First-principles data

BEEF-vdW gives AuCl$_{3}$CsK$_{3}$ in Pm$\bar{3}$m an alloy formation enthalpy from the Pm$\bar{3}$m parent compounds K$_{4}$AuCl$_{3}$ and Cs$_{4}$AuCl$_{3}$ of 21.45 meV per atom, a Poisson's ratio from the Hill-averaged bulk and shear moduli of 0.278, a polycrystalline longitudinal sound velocity of 2.785 km/s, a polycrystalline transverse sound velocity of 1.545 km/s and a Θ$_{D}$ (elastic) of 150.9 K.